Simulation summary

With PET-MAD-S 1.6 (machine-learned potential), we obtain for the point defect Zn_Li (site 2 of 2) in Li₂CdSiGe₂ (space group R3m) (1-in-8 replacement) a substitution energy of 1.24 eV.